{"formula": "free-standing (112) slab of tetragonal (P42/nmc) Hf₀.₅Zr₀.₅O₂ with 8 cation layers", "case": "indexed with a = 3.6 Å, b = 3.6 Å, c = 5.2 Å, alternating Hf/Zr layers, coverage of 1 H₂O per 37 Å² surface cell on each side", "xc": "PBEsol on r2SCAN+rVV10 geometries", "remark": "not checked against measurements", "energy of the uncleaved crystal above the bulk monoclinic phase (space group P21/c) [meV per cation]": 106.6}
{"formula": "free-standing (001) slab of tetragonal (P42/nmc) HfO₂ with 4 cation layers", "case": "Miller indices referred to a 3.6 × 3.6 × 5.2 Å cell, 2 H₂O adsorbed per 25 Å² surface cell on each side", "xc": "r2SCAN on r2SCAN+rVV10 geometries", "remark": "not checked against measurements", "energy of the uncleaved crystal above the bulk monoclinic phase (space group P21/c) [meV per cation]": 147.5}
{"formula": "substrate-free ZrO₂ film with a thickness of 6 cation layers, cut parallel to the (001) plane of the polar Pca21 crystal", "case": "polar axis along c, uptake of 1 H₂O per face per 27 Å² cell, face polarity as cut", "xc": "r2SCAN+rVV10", "remark": "not checked against measurements", "energy of the uncleaved crystal above the bulk monoclinic phase (space group P21/c) [meV per cation]": 34.8}